DFT results

monoclinic Cs<sub>6</sub>Ti<sub>2</sub>O<sub>7</sub> (P2<sub>1</sub>/c) / r²SCAN / Cs 5p orbital occupancy per atom: 5.9 / normalized first moment of the occupied Cs 5p projected density of states about the VBM: -7.52 eV / Ti 3d orbital occupancy per atom: 2.2 / normalized first moment of the occupied Ti 3d projected density of states about the VBM: -1.80 eV / O 2p orbital occupancy per atom: 5.1 / normalized first moment of the occupied O 2p projected density of states about the VBM: -1.18 eV
monoclinic NaLi<sub>5</sub>Cl<sub>6</sub> (C2/m) / r²SCAN / V/N: 17.7 A^3/atom
orthorhombic Ca<sub>3</sub>C<sub>3</sub>Se (Cmmm) / r²SCAN / E_above_hull: 132 meV atom⁻¹ / cohesive energy E<sub>c</sub>: 5.25 eV per atom / crystallographic density D<sub>x</sub>: 2.65 g/cc
orthorhombic ScPuS<sub>3</sub> (Pnma) / r²SCAN / magnetic moment: 1.00 μB per atom